{"formula": "CaGeSi", "sg": "R3m", "xc": "DFT-r2SCAN", "density of states within about 0.2 eV of the Fermi level [states/eV per atom]": 0.156, "mean Fermi velocity [10⁵ m/s]": 4.160}
{"formula": "TiVMnFe", "sg": "P4mm", "xc": "DFT-PBEsol", "volume [Å³/atom]": 11.9}
{"formula": "InGaSSe", "case": "ultrathin sheet", "xc": "HSEsol", "calculated widest gap near the Fermi level [eV]": 2.641, "calculated gap between filled and empty levels [eV]": 2.641}
{"formula": "RbAgHfTe₃", "sg": "P2₁/m", "case": "(001) facet, 10.0 Å thin film", "xc": "LAK", "remark": "doubtful: it includes the strain energy of another functional's geometry", "surface energy [J/m2]": 0.18}
{"formula": "Pt2Pd4Si3", "sg": "Amm2", "case": "Sb substituting for Si (next to 5 Pd and 4 Pt), 16.7% Sb", "xc": "DFT-r2SCAN", "density of states within about 0.4 eV of the Fermi level [states/eV per atom]": 0.198}
{"formula": "WTeMo₂O₁₂", "sg": "Imm2", "xc": "DFT (LDA)", "remark": "doubtful", "formation energy [eV/atom]": -2.04}
{"formula": "MgHf₂O₅", "sg": "Cmcm", "xc": "DFT-PBE", "volume [Å³/atom]": 13.4}
{"formula": "strontium stannate", "sg": "Imma", "case": "Cl_{O} defect (3-fold site), on 1 of 24 sublattice sites", "xc": "SevenNet-0 (machine-learned potential)", "substitution energy [eV]": 2.56}
{"formula": "titanium dioxide", "case": "slab cut parallel to the (001) plane, film thickness ~9 Å", "xc": "DFT-r2SCAN", "ionization energy [eV]": 6.91}
{"formula": "W₂Mo", "sg": "Fmmm", "case": "(010) facet, 9.0 Å thin film", "xc": "EAM (force field)", "surface energy [J/m2]": 2.43}
{"formula": "WMoSSe3", "sg": "P3m1", "case": "neutral Mo vacancy, 24-atom cell, from the pure elements", "xc": "PET-OMat-S+D3(BJ) (machine-learned potential)", "formation energy [eV]": 5.47}
{"formula": "ZrTaIr₂Si₂", "sg": "Pmn2₁", "xc": "MACE-MPA-0 (machine-learned potential)", "remark": "without LO-TO splitting", "highest zone-center phonon frequency [cm-1]": 379}